First-principles data

With GGA-PBE, we obtain for a Va$_{Au}^{×}$ center in beta′-AuZn (in the gold-rich limit, using a cell of 32 atoms) an energy of formation of 0.48 eV.
With LDA, we obtain for a H$_{i}^{×}$ center in ordered PbCl$_{0.5}$I$_{1.5}$ in P3m1 (vs. pure elements, 36 atoms/cell) (remark: doubtful: it includes the strain energy of another functional's geometry) an energy of formation of 1.87 eV.